Calculations on cubic NbPtNi<sub>4</sub> (space group F-43m, no. 216) with AM05 yield a volume of 11.9 Å^3/atom.
With revPBE0, we obtain for SrSbNO2 (space group Ima2) a volume of 13.2 Å^3/atom.